| Formula | System | Theory | Remark | Infrared intensity (per cell, field normal to the surface) [km/mol] |
|---|---|---|---|---|
| SiO₂ (amorphous, surface OH: 4.1 nm⁻²) | band of the bend of OH bonded to Si (the 2nd highest in wavenumber of 3 such; 2 modes per cell) at the reacting site before the step O-H* + O-MoOCl3* → (O)2MoOCl2* + HCl (earlier: MoOCl4 binds at O-H and loses Cl as HCl), 1.5 nm² surface cell | rev-vdW-DF2 | not checked against measurements; one small patch, and a learned potential made the glass | 14 |